Calculations on the intermediate formed during Si–O scission of the SiO2 model cluster Si(OSiH3)F2-OSiH3 by aqueous H3PO4 (1 further explicit water, etchant at 1 mol/L, associative path; at this point: adduct) with B3LYP-D4/C-PCM yield a d(Si–O) for the bond to the leaving group of 1.660 angstrom.

Calculations on the first intermediate in the aqueous cleavage of the Si-O bond of Si(OH)3-OB(OH)2 (a cluster model of borosilicate glass) by H3PO4 with H3O⁺ (3 further explicit waters, etchant at 1 mol/L, its parts already together, associative path; at this point: adduct) with B3LYP-D4/C-PCM yield a d(Si–O) for the bond to the leaving group of 1.732 angstrom.